| compound | theory | remark | formation energy E_f [eV] |
|---|---|---|---|
| HfO2 monovacancy (3-fold coordinated site, Δμ(O) = −2.1 eV) | DFT-HSE06 | Fermi level 2 eV below the conduction edge | 4.13 |